First-principles data

formula; case; functional; remark; segregation energy from its most stable site in bulk Cu (negative if bound) (most stable site) [eV]
Mo-decorated Σ11 (113)[11̄0] STGB of FCC Cu; 1.18 solute atoms per nm²; r2SCAN meta-GGA; this method missed its lab check; -0.19